Computed values

Sr3Ca5In2Bi2 (space group Fmm2) | SCAN (remark: doubtful: it includes the strain energy of another functional's geometry) | Ca4InBi–Sr4InBi mixing energy (P4mm endmembers as reference): -20.62 meV per atom